{"compound": "hcp Ag", "space_group": "P63/mmc, hexagonal", "system": "at p = 4.5 GPa", "method": "DFT-PBEsol", "ΔV/V [%]": -3.392}
{"compound": "MAX-phase Ti2AlN", "system": "under biaxial strain of -0.5% in the (0001) plane", "method": "DFT-PBEsol", "theoretical Eg [eV]": 0.00, "expt.": "unstrained Ti2AlN (MAX phase, P63/mmc): band gap = 0 eV (a metal, no gap)"}